DFT results

| Crystal | Symmetry | System | Theory | Result |
|---|---|---|---|---|
| α-zinc thioaluminate | - | P substituting for S (P_{S}) | the study of a defect (r²SCAN, against HSE06's band edges, with one trapped carrier's self-interaction removed) | defect's formation energy in mid-gap, under the growth that favours it 1.36 eV |
| alamosite (lead metasilicate) | - | N substituting for O (N_{O}) | the study of a defect (r²SCAN, against HSE06's band edges) | defect's formation energy in mid-gap, under the growth that favours it 2.69 eV |
| TlSe-type thallium indium ditelluride | - | H interstitial (H_{i}) | the study of a defect (r²SCAN, against HSE06's band edges) | defect's formation energy in mid-gap, under the growth that favours it 1.56 eV |
| Sr3TiGe2O9 | P-3m1 | Na on Sr's site | the study of a defect (r²SCAN, against HSE06's band edges, with one trapped carrier's self-interaction removed) | defect's formation energy in mid-gap, under the growth that favours it 0.24 eV |
| Sc2MoO6 | P42/mnm | Cr on Sc's site | the study of a defect (r²SCAN, against HSE06's band edges) | defect's formation energy in mid-gap, under the growth that favours it 0.20 eV |
| Be2B2O5 | P21, No. 4 | Cu interstitial (Cu_{i}) | the study of a defect (r²SCAN, against HSE06's band edges) | defect's formation energy in mid-gap, under the growth that favours it 4.58 eV; mid-gap cost of interstitial Cu from its element 4.58 eV |
| Na2PdBr2Cl2 | Cmce, No. 64 | S substituting for Cl (S_{Cl}) | the study of a defect (r²SCAN+rVV10, against HSE06's band edges, with one trapped carrier's self-interaction removed) | defect's formation energy in mid-gap, under the growth that favours it 2.21 eV |
| Cs2(N3)I | I4/mmm, No. 139 | C substituting for N (C_{N}) | the study of a defect (r²SCAN+rVV10, against HSE06's band edges) | defect's formation energy in mid-gap, under the growth that favours it 1.67 eV |